r²SCAN predicts that the (010) CaYZn₁₀ surface in Pmmm has a surface formation energy of 1.20 J/m².